Calculated properties

Task: estimate the DFT-HSE06 result for a complex of a Zr substitutional on La and an O vacancy (Zr_{La}–V_{O}) in hexagonal lanthanum(III) oxide (P-3m1, no. 164) (q = -2, S = 3/2, O site with 4 La neighbors at an average distance of 2.39 Å, approximately C_3v symmetry).
Answer: N↑ − N↓ summed over all La atoms 1.75 electrons, N↑ − N↓ summed over all O atoms 0.92 electrons and N↑ − N↓ summed over all Zr atoms 0.33 electrons